Simulation summary

Hf4ZrTi3O4 (space group Cm), +1.6% biaxial strain in the (010) plane, other dimensions held by r2SCAN → mean density of states in a window of roughly ±0.4 eV centred on EF 0.324 states/eV per atom, half-trace of the in-plane stress tensor (compression negative) 6.718 GPa